Calculated properties

We ran BLYP on a neutral H interstitial (H$_{\mathrm{i}}$) in cubic Ca$_{2}$RhPd (space group Fm$\bar{3}$m) (simulation box of 32 atoms) and found that its density of states within about 0.4 eV of the Fermi energy is 0.408 states/eV per atom.

We ran DFT-LDA on B8 barium oxide (remark: doubtful: it includes the strain energy of another functional's geometry) and found that its heat of formation is -2.9 eV atom⁻¹. Experiment gives BaO (Fm-3m) a formation enthalpy of -2.868 eV/atom.

We ran r2SCAN+rVV10 on a neutral vanadium-on-Ge antisite defect in cubic VCrMnGe (space group F$\bar{4}$3m) (simulation box of 32 atoms) (remark: doubtful) and found that its density of states within about 0.4 eV of the Fermi energy is 0.485 states/eV per atom, its spin polarisation in the vicinity of the Fermi level is -78.28 %, its cell spin magnetic moment is 15 Bohr magnetons and its highest spin moment of any atom is 1.957 Bohr magnetons.

When a neutral vacant S site (Va$_{\mathrm{S}}$) (site 6 of 7) in trigonal W$_{3}$VS$_{7}$Se (space group P3m1) (simulation box of 36 atoms) is calculated with r2SCAN+D3(BJ), the mean radial displacement of the defect's first coordination shell (positive outward) is -0.045 Å and the maximum host-atom displacement Δr$_{max}$ is 0.049 Å.

When orthorhombic Ti$_{3}$MoCo$_{2}$Ge$_{3}$ (space group Amm2) is calculated with DFT (PBEsol), the V/N is 14 Å3/atom.

When a neutral vacant Mg site (Va$_{\mathrm{Mg}}$) (site 1 of 3) in tetragonal CaMg$_{6}$VO$_{8}$ (space group P4/mmm) (simulation box of 32 atoms) is calculated with DFT (PBEsol), the cell spin magnetic moment is 4 Bohr magnetons and the highest spin moment of any atom is 1.594 Bohr magnetons.

We ran HSE12s on a (10$\bar{1}$0) slab of Sc$_{2}$Co$_{3}$Al (~9 Å thick, indexed on the ordered crystal's axes, outermost Co replaced by Ni) and found that its net magnetic moment μ is 0.6 μB per atom.

We ran hybrid DFT (HSE06) on the (0001) surface plane of trigonal Zn$_{2}$Al$_{3}$ (space group P$\bar{3}$m1) (11.5 Å slab) and found that its density of states within about 0.2 eV of the Fermi energy is 0.369 states/eV per atom.

When the (001) surface plane of monoclinic RbNaCdO$_{2}$ (space group C2/c) (7.2 Å slab) is calculated with hybrid DFT (HSE06), the CBM depth below vacuum is 1.8 eV.

When Pb substituting for Ge (next to 6 Te) in Sn2Ge4SeTe5 (space group Pm) (1 in 8) is calculated with hybrid DFT (HSE06), the theoretical largest eigenvalue gap in the neighborhood of the Fermi level is 0.448 eV and the theoretical energy gap between occupied and unoccupied states is 0.448 eV.

We ran DFT (PBEsol) on hexagonal Mo$_{3}$Ru$_{5}$ (space group P$\bar{6}$m2) and found that its density of states within about 0.2 eV of the Fermi energy is 0.906 states/eV per atom, its G$_{H}$ is 147.4 GPa, its VRH Young's modulus is 382.2 GPa, its elastic modulus C$_{11}$ is 505.0 GPa, its elastic modulus C$_{12}$ is 233.8 GPa and its elastic modulus C$_{13}$ is 188.4 GPa.

When Mn replacing Cu (Mn$_{\mathrm{Cu}}$) (site 3 of 3) in orthorhombic Ca$_{2}$Cu$_{4}$AlGe$_{3}$ (space group C222) (1 in every 12 substituted) is calculated with HSEsol, the density of states within about 0.4 eV of the Fermi energy is 0.322 states/eV per atom, the spin polarisation in the vicinity of the Fermi level is 0.16 % and the highest spin moment of any atom is 3.994 Bohr magnetons.